First-principles data

We ran hybrid DFT (HSE06) on neutral antisite P on the Ga sublattice (site 1 of 2) in orthorhombic InGa2AlP4 [#38] (32-atom cell) and found that its calculated widest gap near the Fermi level is 0.541 eV, its calculated gap between filled and empty levels is 0.000 eV, its net spin moment of the cell is 0.000 μB and its largest spin moment on one atom is 0.000 μB.
When a Sn-on-Al substitution (site 3 of 7) in trigonal ordered Ga0.125Al0.875Sb [#156] (1 in 21) is calculated with DFT-PBEsol, the substitution energy is 0.8 eV.
When monoclinic LaAlTa2O8 [#3] is calculated with DFT (r2SCAN), the volume is 12 Å³ per atom.
When a neutral missing Ba atom in orthorhombic BaMg4Pd [#51] (24-atom cell) is calculated with DFT-PBEsol, the density of states within about 0.4 eV of the Fermi level is 0.576 states/eV per atom.
We ran PET-OMat-S (machine-learned potential) on tetragonal Rb2CuAuCl6 [#139] and found that its elastic constant C11 is 23.52 GPa, its elastic constant C12 is 10.95 GPa, its elastic constant C13 is 4.00 GPa, its elastic constant C33 is 26.02 GPa and its elastic constant C44 is -2.65 GPa.
When a (11-20)-oriented surface of rhombohedral ScSnO2 [#166] (6.4 Å film) is calculated with DFT-PBEsol, the calculated band gap is 0.2 eV.
When Y3Sc2In2N7 [R3m] is calculated with DFT (LDA), the calculated widest gap near the Fermi level is 0.761 eV and the calculated gap between filled and empty levels is 0.761 eV.
We ran PET-OMAD-S (machine-learned potential) on tetragonal CaPd2SiP [#107] and found that its volume is 17 Å³ per atom.
When Ba3FeSn2O9 [P-3m1] is calculated with DFT-PBEsol, the density of states within about 0.4 eV of the Fermi level is 0.163 states/eV per atom, the spin polarisation near the Fermi level is 13.26 % and the largest spin moment on one atom is 3.106 μB.
We ran DFT-PBEsol on the (100) surface of Ta2VRu5 [Pbam] (13.3 Å film) and found that its density of states within about 0.2 eV of the Fermi level is 0.715 states/eV per atom.
When a (10-10)-oriented surface of hexagonal ScV2B6 [#191] (4.5 Å film) is calculated with HSEsol (remark: doubtful: it includes the strain energy of another functional's geometry), the surface energy is 4.6 J/m².
When Hf substituting for V in A15 V3Pt [Pm-3n] (8.33% Hf) is calculated with DFT (r2SCAN), the lattice constant a is 4.840 Å, the mean distance from the doped site to its 14 nearest neighbours is 2.856 Å and the change in volume per atom is 3.612 %.